With r2SCAN+rVV10, we obtain for (3-aminopropyl)triethoxysilane adsorbed on hydroxylated monoclinic HfO2(-111), with 2.3 terminal OH and 2.3 bridging OH per nm² (coverage 0.76 per nm², intact) (remark: partly dissociated, with a bond stretched by over 18%; a bond of the surface opens) a largest change in carbon-nitrogen bond length on adsorption of 0.019 Å.